Y2Pd2O5 (space group P42/m) by DFT-r2SCAN -> bulk modulus 158 GPa
triclinic BiNbO16Sc4Ti3 (space group P-1) by DFT-r2SCAN -> shear modulus 53 GPa, Young's modulus 142 GPa
triclinic BiCl2FS4W2 (space group P1) by DFT-r2SCAN -> energy of formation -1.1 eV per atom
monoclinic GaIn7S8 (space group Pm), (10-2) face by r2SCAN+rVV10 -> surface energy 0.7 J/m²
monoclinic La3Mg3Ru2 (space group C2/m) by DFT-r2SCAN -> volume 26 Å³ per atom
orthorhombic thorium ditelluride (ThTe2) (space group Pnma) by DFT-r2SCAN -> shear modulus 23 GPa, Young's modulus 62 GPa
La2MgTiO6 (space group P21/c) by r2SCAN+U -> shear modulus 91 GPa, Young's modulus 228 GPa
monoclinic CsGaS3 (space group P21/c) by DFT-r2SCAN -> energy of formation -1.0 eV per atom